Computed values

compound  space group  case  method  result
Bi$_{2}$S$_{2}$Se  R3m  -  vdW-DF  conduction-band effective mass 0.19 m₀
Mg6TiO8  Fm-3m  -  PBEsol  hole effective mass (harmonic mean over directions) 1.992 m₀
MgAl$_{2}$S$_{4}$ (magnesium thioaluminate)  R$\bar{3}$m  -  LDA  Voigt–Reuss–Hill shear modulus 23.72 GPa; Hill Young's modulus E$_{H}$ 60.80 GPa; C$_{11}$ 110.2 GPa; C$_{12}$ 43.40 GPa; C$_{13}$ 19.80 GPa
Ca$_{2}$MgPt$_{4}$Ge$_{3}$  P$\bar{4}$m2  -3% biaxial strain in the (110) plane  TM  calculated band gap E$_{g}$ 0.0 eV